DFT results

Calculations on WF6 adsorbed on bare TiC(100) (coverage 0.82 per nm², intact) with r2SCAN+rVV10 (remark: at best metastable, as a reacted form is lower in r2SCAN+rVV10) yield a shortest interfacial F-Ti bond, adsorbate F to substrate Ti of 2.06 angstrom, a shortest interfacial W-C bond, adsorbate W to substrate C of 2.03 angstrom and a largest adsorption-induced change in W-F bond length of 0.187 angstrom.